Calculated properties

ωB97M-V//ωB97X-D3(BJ) predicts that gaseous NbFCl3⁻ (triplet, anion of: trichlorofluoroniobium) (remark: the singlet is spin-contaminated, so the true gap is probably about twice this) has an electronic energy of the singlet state with respect to the triplet state of 0.32 eV.
RPBE ΔSCF on r²SCAN+rVV10 geometries gives a Mo atom (in Cl3MoO; bonded to O and 3 Cl, and to 3 Al of the surface) of the adsorbed product of the step MoOCl4 → MoOCl3* + Cl* on bare Al(111) surface (surface coverage 0.91 nm⁻²) (remark: its lab check passed, but had no case like this; its calibration, in a metal, may not carry over; the product may have lower forms; less sure for a transition metal in a compound) a Mo 3d5/2 binding energy (referenced to the Fermi level, calibrated to one measured line) of 228.67 eV.
r²SCAN-D4//ωB97X-D3(BJ) gives the gas-phase dissociative electron attachment e⁻ + HCOOMe → OCH3⁻ + HCO (parent molecule: methyl formate) (remark: not checked against measurements) a 0 K thermochemical threshold energy of 2.66 eV.
r²SCAN+rVV10 predicts that bis(cyclopentadienyl)dihydridomolybdenum adsorbed on amorphous SiO2 surface bearing 4.1 OH groups per nm² (lateral cell area: 1.45 nm²) (remark: not checked against measurements; one patch of a glass that a learned potential made; the slab has a lower form) has a molecular adsorption energy (negative if bound) of -1.25 eV.
r²SCAN+rVV10//rev-vdW-DF2 gives IrF2 on Al/Ir-terminated IrAl(110) (remark: the same calculation in rev-vdW-DF2 missed its lab check) a formation energy E_f with respect to solid iridium and gaseous HF and H2 of 0.65 eV.
HSE06-D3//r²SCAN+rVV10 gives SiH4 adsorbed on hydroxylated monoclinic HfO2(-111), with 2.3 terminal OH and 2.3 bridging OH per nm² (coverage 0.76 per nm², intact) (remark: not checked against measurements) an energy of adsorption, negative when adsorption is favorable of -0.71 eV.
harmonic transition-state theory on optB88-vdW//rev-vdW-DF2 gives the decomposition of an adsorbed C6 chain to adsorbed CCCCC and a carbon adatom on silicon-terminated TaSi2(10-12) (chain-C6: a chain of bare carbon atoms) (remark: the same calculation in rev-vdW-DF2 missed its lab check on barriers; the surface itself rearranges) a log10 of the forward rate coefficient in s⁻¹ at 200 °C of -6.5, a log10 of the forward rate coefficient in s⁻¹ at 300 °C of -3.0, a log10 of the forward rate coefficient in s⁻¹ at 400 °C of -0.6 and a log10 of the reverse rate constant in s⁻¹ at 300 °C, per site at unit coverages of 3.9.
r²SCAN + Boltzmann transport with a constant mean free path predicts that CaBe2Ge2 [#129] (r²SCAN geometry) (remark: not checked against measurements) has a transverse ordinary magnetoresistance Δρ/ρ_0 (three-axis mean, B × mean free path = 100 T·nm) of 1.9 %, a transverse ordinary magnetoresistance Δρ/ρ_0 (three-axis mean, B × mean free path = 1000 T·nm) of 78 %, an orbital Δρ_∥/ρ_0 averaged over three axes at Bℓ = 100 T·nm of 0.79 % and an orbital Δρ_∥/ρ_0 averaged over three axes at Bℓ = 1000 T·nm of 11 %.
optB88-vdW//rev-vdW-DF2 predicts that decomposition of surface-bound CH3OH to CH3O* and H* on Ru/Si-terminated CsCl-type RuSi (110) (remark: the same calculation in rev-vdW-DF2 missed its lab check) has an activation barrier relative to the adsorbed reactant of 0.64 eV and a transition-state energy relative to the gas-phase reactant of 0.04 eV.
transition-state theory on HSE06-D3(BJ)//r²SCAN+rVV10 gives the reaction GeH4(g) → GeH3* + H* (dissociative adsorption) at the two atoms of one dimer (bare Si and bare Si) on Si0.5Ge0.5 (001) 2x1, clean, fully strained to Si, in-plane strain −2.0% (2.36 nm² slab cell) (remark: r2SCAN+rVV10 missed its lab check on barriers; one random arrangement of the alloy) a log10 k (s⁻¹) for barrier crossing from the adsorbed state, 800 °C of 9.8 and a log10 k (s⁻¹) for barrier crossing from the adsorbed state, 1000 °C of 10.2.
RPBE//r²SCAN+rVV10 predicts that an inhibitor layer of ethanol (bound by EtOH → C2H5O* + ½ H2) on bare Mo(110) (1.54 nm² cell) (remark: r2SCAN+rVV10 missed its lab check on layers' densities and losses) has a saturation density of molecules, until sites are exhausted or further molecules bind over 1.3 eV more weakly than the first of 5.2 molecules per nm².
DD-PBE0 on HSE06 geometries gives As on N's site next to a vacancy of N in wurtzite GaN [P63mc] (charge 0, spin 1/2, about Cs symmetry, nucleus: N with 4 Ga at 1.92 to 1.97 Å, 4.7 Å from the atom with the most spin) a ¹⁴N isotropic hyperfine coupling constant of 29.2 MHz, a dipolar hyperfine coupling T of ¹⁴N (A∥ = A_iso + 2T) of 3.79 MHz, a ¹⁴N NQCC of -0.15 MHz and a site spin magnetisation (Voronoi-cell integration) of 0.080 electrons.